DFT results

| Formula | Space group | Method | Result |
|---|---|---|---|
| RaBa12O6(O2)7 | I4/mmm, no. 139 | DFT-HSE06 | calculated electronic band gap 2.94 eV |
| Mg4Ag11Be | I4/mmm, no. 139 | DFT-r2SCAN | ρ 7.91 g/cm^3; signed distance to the hull of all other phases (positive above) 63 meV per atom; cohesion energy 2.70 eV per atom; electronic density of states at the Fermi level N(E_F) 0.26 per eV per atom |
| Ca15MgIn31AlO64 | R3m, no. 160 | DFT-r2SCAN | magnetic moment 0.00 μB/atom |
| LiMg2AlTe4 | I-42m, no. 121 | DFT-r2SCAN | bulk elastic modulus 33 GPa |